Computed values

According to r²SCAN+rVV10 on rev-vdW-DF2 geometries, an ordered monolayer of the carboxylic acid C5H10O2 (R-COOH → RCOO* + H*, R = butyl, H* on a surface anion) on bare GaN(10-10) (3.04 molecules per nm², 1 per cell) (remark: this kind of calculation missed its lab check; such changes were mostly too negative) has a coating-induced vacuum level shift without band bending of -1.34 eV.
According to optB88-vdW on rev-vdW-DF2 geometries, an ordered monolayer of the thiol C4H10S (R-SH → RS* + H*, R = butyl, H* on a surface anion) on bare MgO(100) (4.55 molecules per nm², 2 per cell) (remark: this kind of calculation missed its lab check; such changes were mostly too negative; protons moved, so the layer isn't quite the equation's product) has a coating-induced vacuum level shift without band bending of 0.65 eV.
At the optB88-vdW on rev-vdW-DF2 geometries level, an ordered monolayer of the alcohol C8H18O (R-OH → RO* + H*, R = octyl, H* on a surface anion) on rutile GeO2, clean (110) surface (2.8 molecules/nm², 1 per cell) (remark: this kind of calculation missed its lab check; sensitive to the slab's thickness; such changes were mostly too negative) shows a coating-induced vacuum level shift without band bending of -1.65 eV.
At the r²SCAN+rVV10 on rev-vdW-DF2 geometries level, an ordered monolayer of the thiol C10H5F17S (R-SH → RS* + H*, R = 1H,1H,2H,2H-perfluorodecyl, H* on a surface anion) on pristine (10-10) face of AlN (2.59 molecules/nm², 2 per cell) (remark: this kind of calculation missed its lab check; such changes were mostly too negative; a packing with broken molecules is lower, so the layer may not last) shows a coating-induced vacuum level shift without band bending of 0.00 eV.
According to rev-vdW-DF2, an ordered monolayer of the sulfonic acid C12H26O3S (R-SO3H → RSO3* + ½ H2, R = dodecyl) on clean Al(111) (3.63 molecules/nm², 1 per cell) (remark: this kind of calculation missed its lab check; such changes were mostly too negative; a thicker slab binds a little more weakly) has a work function shift ΔΦ on coating of -1.10 eV.
At the rev-vdW-DF2 level, an ordered monolayer of the carboxylic acid C5H10O2 (R-COOH → RCOO* + ½ H2, R = butyl) on clean Ni(111) (4.81 molecules/nm², 1 per cell) (remark: this kind of calculation missed its lab check; such changes were mostly too negative) shows a work function shift ΔΦ on coating of -1.57 eV.
At the rev-vdW-DF2 level, an ordered monolayer of the thiol C4H10S (R-SH → RS* + ½ H2, R = butyl) on bare tetragonal W2N(001), of the β-Mo2N type (5.46 molecules per nm², 1 per cell) (remark: this kind of calculation missed its lab check; such changes were mostly too negative) shows a work function shift ΔΦ on coating of -0.91 eV.
According to optB88-vdW on rev-vdW-DF2 geometries, an ordered monolayer of the phosphonic acid C11H26NO3P (R-PO(OH)2 → RPO3H* + H*, R = 11-aminoundecyl, H* on a surface anion) on rutile SnO2, clean (110) surface (4.66 molecules/nm², 2 per cell) (remark: this kind of calculation missed its lab check; sensitive to the slab's thickness; such changes were mostly too negative; not every molecule is bonded to the surface; a proton has passed between the heads, so the equation gives their average form) has a coating-induced vacuum level shift without band bending of -1.75 eV.